First-principles data

- HgZn3Te4 [Pmn21], gap: HSE06, wavelength: 589, thickness: 500: r2SCAN theoretical E_P at the smallest direct gap 7.96 eV
- Al1 Se3 Y1 [P21/c, #14], gap: HSE06, wavelength: 589, thickness: 500: r2SCAN theoretical E_P at the smallest direct gap 0.00 eV